DFT results

Within ωB97M-V//ωB97X-D3(BJ), the gas-phase dissociative electron attachment e⁻ + iPrNH2 → CH3CH(CH2)NH2⁻ + H (parent molecule: isopropylamine) (remark: not checked against measurements) is found to have a minimum energy thermochemically required for the reaction at 0 K of 4.04 eV.